Computed values

Calculations on Cl$_{2}$Li$_{5}$PS$_{4}$ (Amm2) with TPSS yield a m$_{e}$* of 1.23 m_e. Calculations on WMoO6 (P21) (-1% biaxial strain in the (001) plane) with GGA-PBEsol yield a m$_{e}$* of 0.45 m_e. With GLLB-SC, we obtain for S$_{3}$SnZn$_{2}$ (P3m1) a m$_{e}$* of 0.71 m_e. Calculations on sodium bismuth sulfide (P-6m2) with GGA-PBEsol yield a m$_{e}$* of 0.24 m_e. Calculations on ordered W$_{0.25}$Mo$_{0.75}$S$_{2}$ (P-6m2) with WC yield a m$_{e}$* of 0.57 m_e. Calculations on ordered W$_{0.5}$Mo$_{0.5}$Se$_{0.5}$S$_{0.5}$Te (P3m1) (-0.8% axial strain in the [11-20] direction) with LDA (remark: doubtful) yield a m$_{e}$* of 0.54 m_e. Calculations on YSc2GaN4 (Cm) (at 12 GPa) with GGA-PBE yield a m$_{e}$* of 0.29 m_e. Calculations on IPZn$_{2}$ (P3m1) with PBE+D3(BJ) yield a m$_{e}$* of 0.18 m_e. With r²SCAN, we obtain for spinel silicon nitride (+1.5% biaxial (001) strain at constant perpendicular cell length) a m$_{e}$* of 0.38 m_e. When Si3N4 (amorphous) is measured, the electron mass is 0.5 m_e (film, approximate value). With GGA-PBE, we obtain for BaLaLiO$_{6}$Te (F-43m) a m$_{e}$* of 0.87 m_e. Calculations on Cd2HfSnO6 (R3) with GGA-PBE yield a m$_{e}$* of 0.26 m_e. With r²SCAN, we obtain for trigonal tellurium (-2% (0001) biaxial strain) a m$_{e}$* of 0.08 m_e. In experiments on unstrained Te (P3121), the electron mass is 0.08 m_e (density-of-states).